Calculated properties

α-cristobalite SiO$_{2}$(101) surface with 4.9 single silanol groups per nm², band of the O-H stretch of weakly hydrogen-bonded OH bonded to Hf and Si (one mode per cell) at the reacting site after the step Si-O-H* + HfCl4 → Si-O-HfCl3* + HCl (earlier: SiCl4 binds at O-H and loses Cl as HCl, then H2O replaces the grafted group's Cl with OH, releasing HCl (three times)), 1.6 nm² cell
functional: rev-vdW-DF2
remark: such values missed their lab check in r2SCAN+rVV10; the product may have lower forms
harmonic frequency ω: 3453 cm⁻¹

alpha-GaN, Na$_\text{Ga}$, charge -1, Cs but nearly C3v symmetry, local vibrational mode: the 2nd highest of 8, mostly of atoms other than the defect's Na
functional: r²SCAN
remark: a nearby empty level may soften the modes too much; may lie within the host's longitudinal optical band
harmonic frequency ω: 758 cm⁻¹

Si(110) slab with H atoms on the remaining surface sites, band of the Si-H stretch of SiH bonded to three Si (2 modes per cell) beside the reacting site before the step SiH2Cl2(g) → SiH2Cl* + Cl* (at two bonded surface atoms (bare Ge and bare Ge)), 1.3 nm² cell
functional: GGA-PBEsol
mean harmonic wavenumber weighted by IR intensity: 2078 cm⁻¹

m-HfO$_{2}$(001), aminated, with bridging NH$_{2}$ and bridging OH densities of 3.8 and 3.8 per nm² respectively, band of the bend of OH bonded to two Hf (the higher in wavenumber of 2 such; one mode per cell) at the reacting site after the step N-H* + SiMe3(NMe2) → N-SiMe3* + HNMe2, 1.1 nm² cell
functional: rev-vdW-DF2
remark: such values missed their lab check in r2SCAN+rVV10; the product may have lower forms
harmonic frequency ω: 1212 cm⁻¹

amorphous InGaZnO$_{4}$ surface carrying 6.9 × 10¹⁴ OH/cm², band of the bend of OH bonded to two Zn (the 3rd highest in wavenumber of 3 such; one mode per cell) at the reacting site before the step O-MoO2Cl* + H2O → O-MoO2(OH)* + HCl (earlier: MoO2Cl2 binds at O-H and loses Cl as HCl), 1.2 nm² cell
functional: GGA-PBEsol
remark: such values missed their lab check in r2SCAN+rVV10; one small patch, and a learned potential made the glass
harmonic frequency ω: 898 cm⁻¹

bare Mo(110), band of the symmetric Mo-F stretch of F bonded to three Mo (one mode per cell) at the reacting site before the step F* + SiMe3* → SiMe3F (earlier: SiMe3F dissociates at its bond to F), 1.1 nm² cell
functional: rev-vdW-DF2
remark: such values missed their lab check in r2SCAN+rVV10
harmonic frequency ω: 386 cm⁻¹

h-BN (P63/mmc), N on B's site next to interstitial H, at the measured lattice, charge 0, Cs symmetry, local vibrational mode: the only one, mainly a stretch of N-H
functional: HSE
harmonic frequency ω: 3659 cm⁻¹

β-Si$_{3}$N$_{4}$(0001) with 6.0 NH$_{2}$/nm² and 6.0 NH/nm², loss peak (mostly the antisymmetric N-H stretch of weakly hydrogen-bonded NH2 bonded to Hf and Si) in the infrared difference spectrum (after less before, reacting groups only, field normal to the surface, 20 cm-1 line width) of the step N-HfCl(NH2)2* + NH3 → N-Hf(NH2)3* + HCl (earlier: HfCl4 binds at N-H and loses Cl as HCl, then NH3 replaces the grafted group's Cl with NH2, releasing HCl (twice)), 1.5 nm² cell
functional: r²SCAN+rVV10
remark: such values missed their lab check in r2SCAN+rVV10; the product may have lower forms
harmonic frequency ω: 3521 cm⁻¹

3C-CSi (F$\bar{4}$3m), O$_\text{C}$–B$_\text{Si}$ complex, 3C polytype, charge +1, C3v symmetry, local vibrational mode: the only one, mostly of atoms other than the defect's B and O, 2-fold degenerate, in a phonon gap
functional: RPBE at r²SCAN's lattice
remark: its lab check passed, but had no case like this
harmonic frequency ω: 697 cm⁻¹

adsorbate-free Ru(0001), band of the wag of CH2 bonded to C and two Ru (the lower in wavenumber of 2 such; one mode per cell) at the reacting site after the step Et* → CH2=CH2* + H* (earlier: Et is adsorbed alone), 1.0 nm² cell
functional: rev-vdW-DF2
remark: such values missed their lab check in r2SCAN+rVV10; the product may have lower forms
harmonic frequency ω: 1019 cm⁻¹

CuAu-type In$_{0.5}$Ga$_{0.5}$As, H$_\text{i}$–H$_\text{i}$ complex, In and Ga in alternate (001) planes (the real alloy is mostly random), charge 0, Cs symmetry, local vibrational mode: the 3rd highest of 4, mainly a rattling of the whole H2 molecule
functional: HSE06 at r²SCAN's lattice
harmonic frequency calculated in the 64-atom host supercell with one k-point: 652 cm⁻¹

Ge(100)-p(2×2) (clean, buckled dimers), band of the symmetric C-H stretch of CH2 bonded to C and N (the lower in wavenumber of 2 such; one mode per cell) at the reacting site after the step Hf(NEtMe)4 → Hf(NEtMe)3* + NEtMe*, 1.3 nm² cell
functional: r²SCAN+rVV10
remark: the product may have lower forms
harmonic frequency ω: 2928 cm⁻¹
anharmonicity-corrected wavenumber (Morse model): 2791 cm⁻¹
harmonic frequency ω of the deuterated analog (D for H): 2130 cm⁻¹

bare Ir(111), band of the C-H stretch of CH bonded to two C and Co (5 modes per cell) at the reacting site after the step CoCp(CO)2 → Co(C5H5)(CO)* + CO*, 1.0 nm² cell
functional: r²SCAN+rVV10
remark: such values missed their lab check in r2SCAN+rVV10; the product may have lower forms
mean harmonic wavenumber weighted by IR intensity: 3220 cm⁻¹
anharmonicity-corrected wavenumber (Morse model): 3094 cm⁻¹
harmonic frequency ω of the deuterated analog (D for H): 2385 cm⁻¹